Calculated properties

rutile GeO2 [P42/mnm], vacancy of Ge, charge -2, spin 1, about Ci symmetry, nucleus: Ge with 6 O at 1.87 to 1.94 Å, 3.27 Å from the atom with the most spin, mean of 2 alike by r²SCAN on HSE06 geometries → nuclear quadrupole coupling constant CQ of ⁷³Ge 16.3 MHz, net spin within the atom's Voronoi cell -0.001 electrons
alpha-quartz silica [P3_221, trigonal], (C(Si) + Ge(Si)) complex, charge -1, spin 1/2, about C1 symmetry, nucleus: Ge with 4 O at 1.80 to 2.00 Å, part of the defect and with the most spin by PBEsol on HSE06 geometries (remark: this charge is never the stable one) → nuclear quadrupole coupling constant CQ of ⁷³Ge 32.7 MHz, net spin within the atom's Voronoi cell 0.424 electrons
wurtzite AlN [P63mc], Ge on N's site, charge +2, spin 3/2, about C3v symmetry, nucleus: Ge with 4 Al at 2.40 to 2.44 Å, part of the defect and with the most spin by r²SCAN on HSE06 geometries → nuclear quadrupole coupling constant CQ of ⁷³Ge 9.27 MHz, net spin within the atom's Voronoi cell 1.383 electrons
beta-silicon nitride, Ge(Si), charge -1, spin 1/2, about Cs symmetry, nucleus: Ge with 4 N at 1.88 to 1.92 Å, part of the defect and with the most spin by r²SCAN on HSE06 geometries (remark: this charge is never the stable one) → nuclear quadrupole coupling constant CQ of ⁷³Ge -23.2 MHz, net spin within the atom's Voronoi cell 0.342 electrons